Computed values

Formula, Case, Functional, Length of the S–Ni bond at the defect center in a supercell of 64 lattice sites with single-k-point sampling [Å]
Si, "S_Si–Ni_i pair, charge +2, C1 symmetry", RPBE at r2SCAN's lattice, 2.181